Calculated properties

Ag3K (#221) | RPBE (remark: doubtful: the cell and its end members may not have kept one structure) | mixing energy relative to K and Ag in the Fm-3m structure 245.8 meV/atom
AgK (#123) | r2SCAN+D4 (remark: doubtful: the cell and its end members may not have kept one structure) | mixing energy relative to K and Ag in the Fm-3m structure 194.5 meV/atom